Simulation summary

Q: What does r2SCAN+rVV10 give for C18H32CdN6O8 in C2?
A: The bulk over shear modulus is 2.79, the longitudinal sound speed is 3.61 km/s, the transverse sound speed is 1.78 km/s, the mean sound speed is 2.00 km/s, the Debye temperature is 284 K and the minimum lattice thermal conductivity is 0.91 W/(m K).

Q: What does DFT (r2SCAN) give for orthorhombic Pt$_3$PdBa$_4$ in Pmm2?
A: The resistivity times mean free path along worst axis is 329 ×10⁻¹⁶ Ω m².

Q: What does DFT (r2SCAN) give for tetragonal Pt$_9$V$_2$Sc in P4/mmm?
A: The states at the Fermi level is 0.87 per eV per atom.

Q: What does DFT (r2SCAN) give for monoclinic Pt$_2$Mg in C2/m?
A: The reflectance (450 nm) is 56 %, the reflectance (550 nm) is 56 %, the reflectance (633 nm) is 58 % and the reflectance (650 nm) is 59 %.

Q: What does r2SCAN shifted to the HSE06 gap give for monoclinic CsBS$_3$O$_{11}$ in P2$_1$/c?
A: The onset of direct absorption at 1 per μm is 8.53 eV, the calculated onset above band gap is 0.59 eV, the onset of direct absorption at 10 per μm is 9.15 eV, the direct absorption at 589 nm is 0.00 per μm and the efficiency of an ideal solar cell 0.5 μm thick by direct absorption is 0.0 %.

Q: What does DFT (r2SCAN) give for cubic IrFe$_4$V in F-43m?
A: The volume is 13 Å³/atom.

Q: What does r2SCAN+rVV10 give for rhombohedral HfDy$_3$Cs$_3$S$_8$ in R-3m?
A: The hole mass (in the ab plane) is 0.60 m_e and the hole mass (along c) is 13 m_e.

Task: estimate the DFT (r2SCAN) result for monoclinic CoCuSe$_4$ in P2$_1$/c.
Answer: mean Bader basin volume (Cu) 12.1 Å³, mean Bader basin volume (Co) 10.9 Å³ and mean Bader basin volume (Se) 21.1 Å³

Q: What does r2SCAN+rVV10 give for tetragonal MnMg$_3$Te$_4$ in P-4m2?
A: The elastic constant (C11) is 60.1 GPa, the elastic constant (C12) is 23.9 GPa, the elastic constant (C13) is 34.4 GPa, the elastic constant (C33) is 49.9 GPa, the elastic constant (C44) is 18.1 GPa and the elastic constant (C66) is 7.7 GPa.

Task: estimate the DFT (r2SCAN) result for Yb5Fe4Al17Si6 in P4/mmm.
Answer: states at the Fermi level per eV per atom of its element (Yb 5d) 0.33, states at the Fermi level per eV per atom of its element (Yb 4f) 0.65, states at the Fermi level per eV per atom of its element (Fe 3d) 0.61, states at the Fermi level per eV per atom of its element (Al 3p) 0.18 and states at the Fermi level per eV per atom of its element (Si 3p) 0.18

Task: estimate the DFT (r2SCAN) result for rhombohedral SnSc$_2$P in R-3m.
Answer: electrons per atom (filled shells, P 3p) 4.0 and band centre from the Fermi level (filled shells, P 3p) -3.30 eV

Q: What does DFT (r2SCAN) give for orthorhombic CuSc$_2$Y in Pnma?
A: The mean spins with what they induce (Sc) is 0.63 μB.